First-principles data

Q: What does r²SCAN give for Fr4NaAg3S4 (C2/m, monoclinic)?
A: The lattice constant a is 15.84 Å, the length of lattice vector b is 7.228 Å, the lattice parameter c is 8.836 Å, the volumetric mass density is 5.300 g/cm^3, the average nearest-neighbor distance is 2.800 Å and the interaxial angle β in the conventional cell is 122.1 deg.

Task: estimate the r²SCAN result for Ni6BBi2 (Fm-3m, cubic) ([110] axis strained uniaxially by -0.5%).
Answer: theoretical energy band gap 0.0 eV

Q: What does vdW-DF2 give for W2MoS5Te (P3m1, trigonal)?
A: The harmonic mean of the directional hole effective masses is 1.077 m_0.

Q: What does MACE-MPA-0 (machine-learned potential) give for In7P4Sb3 (R3m, rhombohedral)?
A: The mean atomic volume is 30 Å³ per atom.

Q: What does r²SCAN give for Sn2SiGe2 (R3m)?
A: The DOS within ~0.2 eV of EF is 0.072 states/eV per atom.

Task: estimate the r²SCAN result for ScZrTaO6 (P42nm, tetragonal) (at 10 GPa).
Answer: theoretical energy band gap 3.9 eV

Task: estimate the PBEsol result for La2YScO6 (P-6m2) (-2% uniaxial strain along [0001]).
Answer: strain-induced change in total energy 7.812 meV per atom and σ_uniaxial (tensile > 0) -6.378 GPa

Task: estimate the LDA result for Ga2Al2N3P (R3m, rhombohedral) (+0.5% isotropic strain within the (0001) plane).
Answer: theoretical energy band gap 0.0 eV

Q: What does r2SCAN+D3(BJ) give for Ga4Al4TeSe7 (P3m1) (-0.75% biaxial strain in the (0001) plane)?
A: The CBM effective mass is 0.59 m_0.

Q: What does HSE06 give for RbCrSe2 (R-3m) (spins 90° spiral)?
A: The highest spin magnetic moment among all atomic sites is 3.101 Bohr magnetons.

Task: estimate the mBJ result for YTaO4 (P-4m2, tetragonal) (using the BiTaO4 cell parameters) (remark: doubtful).
Answer: CBM effective mass 1.00 m_0

Q: What does r2SCAN+D3(BJ) give for Li2BiSbS2Cl4 (Amm2)?
A: The median energy of optical excitations is 5.594 eV.

Q: What does HSE03 give for Cr2CoGe (P4/mmm, tetragonal)?
A: The theoretical energy band gap is 0.0 eV.

Task: estimate the OFR2 result for Pt6NiBi (P4/mmm).
Answer: DOS within ~0.2 eV of EF 1.217 states/eV per atom, spin polarization P close to the Fermi level -42.20 % and highest spin magnetic moment among all atomic sites 0.951 Bohr magnetons

Q: What does PBEsol give for CaMnRuGe2 (I-4m2, tetragonal) (spin spiral with a rotation angle of 120°)?
A: The total magnetic moment per atom is 0.0 μ_B/atom.

Q: What does PBEsol give for V5RhCd2 (P-4m2) (on the lattice of V5RhGa2)?
A: The reflectance at 589 nm is 63.43 %, the 589 nm refractive index is 3.393, the k (589 nm) is 4.221, the 193 nm refractive index is 1.086 and the k (193 nm) is 2.257.